DFT results

According to r²SCAN, W substituting for Ni at the (110) twin boundary in MnP-type NiSi (substituting on the most open Ni site, one solute atom per 0.68 nm²) (remark: not checked against measurements) has an energy change on moving the solute from a substitutional site in bulk NiSi to the segregation site of -0.34 eV.

According to r²SCAN+rVV10, S substituting for Si at the coincidence interface of Pnma NiSi(010) with two sheets of graphene (substituting for Si 1.1 Å from the interface plane, one solute atom per 1.13 nm², matched at 4:21 surface cells, rotated by 12.6°, graphene strained by 2.4% and 1%) (remark: not checked against measurements; an idealized interface, with no sites tried inside the graphene; the solute relaxes over 1 Å off that site) has an energy change on moving the solute from a substitutional site in bulk NiSi to the segregation site of -1.97 eV.